Simulation summary

* Si(111) with a monolayer of H (one on each outermost Si atom), etch step (*Si)GeHCl2 + H2O(g) → *SiH + GeHCl2(OH)(g) (H2O breaking the last Ge-Si back bond), 1.15 nm² surface cell: rev-vdW-DF2//r2SCAN+rVV10 (remark: r2SCAN+rVV10 missed its lab check on barriers) activation barrier relative to the adsorbed reactants 1.97 eV, TS energy relative to isolated reactants 1.73 eV, ΔE‡_rev (adsorbed products → TS) 1.60 eV
* amorphous SiO2 with 4.1 OH/nm², reaction C2H3O2* + H2O → AcOH + OH* at a full inhibitor layer of acetic acid (bound by AcOH + OH* → C2H3O2* + H2O; 3.4 per nm²), 1.45 nm² supercell: rev-vdW-DF2//r2SCAN+rVV10 (remark: r2SCAN+rVV10 missed its lab check on layers' densities and losses; one patch of a glass that a learned potential made; the saddle covers only part of the step; the slab has a lower form) activation energy from the adsorbed state 0.53 eV, ETS relative to the separated reactants -0.03 eV
* hydroxylated monoclinic ZrO2(-111), with 4.5 bridging OH per nm², reaction C6H11O* + H* → C6H12O at a full inhibitor layer of 3-hexyne (bound by hexyne + H* → C6H11*; 3.0 per nm²), 1.33 nm² cell: ωB97M-V//r2SCAN+rVV10 (remark: r2SCAN+rVV10 missed its lab check on layers' densities and losses) activation energy Ea 1.37 eV, reaction energy with products adsorbed 1.15 eV, reaction energy with products at infinite separation 2.55 eV, ΔE_des (gaseous product) 1.40 eV
* H-terminated Si0.5Ge0.5(100)-(2×1) (one H per dimer atom), reaction Si-H* + SiMe3(NMe2) → Si-SiMe3* + HNMe2 (SiMe3(NMe2) = (dimethylamino)trimethylsilane), 1.22 nm² supercell: ωB97M-V//r2SCAN+rVV10 (remark: r2SCAN+rVV10 missed its lab check on barriers; one random arrangement of the alloy) activation energy from the adsorbed state 1.28 eV, ETS relative to the separated reactants 0.75 eV
* organosilica glass (SiCOH) with Si:CH3 = 3:2 (model composition Si27C18O45H54), reaction Si-CH3 + NH3 → Si-NH2 + CH4 of one molecule with one Si-CH3 bond, for the bond with the lowest-lying transition state identified: r2SCAN+rVV10 (remark: barely checked against measurements; the glass is a bond-switching model; probably about 0.2 eV too low, to judge by coupled cluster on molecules) reaction barrier measured from the molecule's most stable state beside the bond 1.47 eV
* (0001) surface of fluorinated α-Al2O3, 15.3 F atoms/nm², ligand transfer F* + AlCl(CH3)2 → CH3* + AlFCl(CH3), which hands CH3 to a top Al atom (originally bonded to 3 O and 3 F), 1.37 nm² surface cell: HSE06-D3(BJ)//r2SCAN+rVV10 (remark: r2SCAN+rVV10 missed its lab check on barriers; a surface atom is also pulled from its site) activation barrier relative to the adsorbed state 1.79 eV, transition state energy with respect to the separated reactants 1.29 eV, barrier for the reverse step, starting from the adsorbed products 0.80 eV
* NH2/NH-terminated β-Si3N4(0001) (6.0 NH2/nm², 6.0 NH/nm²), etch step (*N)SnF3 + HF(g) + H2O(g) → *NH + H2O(g) + SnF4(g) (HF breaking the last Sn-N back bond, with H2O as the proton's relay; once the site has reacted with 2 HF; Sn in place of the reacting Si atom; the site also has a dative bond to *NH; the site also has a dative bond to *NH2), 1.50 nm² surface cell: r2SCAN+rVV10 (remark: this method missed its lab check on barriers; a higher saddle may lie on the way; the saddle covers only part of the step) activation barrier relative to the adsorbed reactants 1.26 eV, TS energy relative to isolated reactants -0.05 eV, ΔE‡_rev (adsorbed products → TS) 1.72 eV, overall energy barrier (largest increase from any state to a subsequent one, including desorption) 3.21 eV
* clean (110) surface of tungsten, reaction PhPO3H2 → C6H6O3P* + H* (by O-H scission; PhPO3H2 = phenylphosphonic acid), 1.13 nm² supercell: r2SCAN+rVV10 (remark: this method missed its lab check on barriers) activation energy from the adsorbed state 0.09 eV, ETS relative to the separated reactants -4.36 eV
* H/Ge(110) surface, H-covered everywhere but the reaction site, reaction P(SiH3)3(g) → P(SiH3)2* + SiH3* (dissociative adsorption) at two bonded surface atoms (bare Ge and bare Ge), 1.36 nm² surface cell: RPBE//r2SCAN+rVV10 (remark: r2SCAN+rVV10 missed its lab check on barriers) activation barrier relative to the adsorbed state 0.40 eV, ETS relative to separated reactants 0.61 eV, reverse activation energy 0.71 eV, overall barrier height, largest energy difference between any state and a later, higher one 0.61 eV
* clean (0001) surface of ruthenium, reaction Mo(NtBu)2(NMe2)2 → Mo(NtBu)2(NMe2)* + NMe2* (Mo(NtBu)2(NMe2)2 = bis(tert-butylimido)bis(dimethylamido)molybdenum), 1.57 nm² supercell: r2SCAN+rVV10 (remark: this method missed its lab check on barriers; a higher saddle may lie on the way; the saddle covers only part of the step; the saddle may be that of another motion) activation energy from the adsorbed state 0.02 eV, ETS relative to the separated reactants -4.18 eV, largest step barrier relative to a minimum on the path 0.13 eV